When Ni2GeO4 [Fd-3m] (+2% biaxial strain in the (001) plane) is calculated with PBEsol0 (remark: without LO-TO splitting), the highest Γ-point phonon frequency is 769 1/cm.
We ran HSE06 hybrid DFT on MnAl (manganese aluminum) [No. 63] and found that its total magnetic moment per atom is 1.80 μB per atom.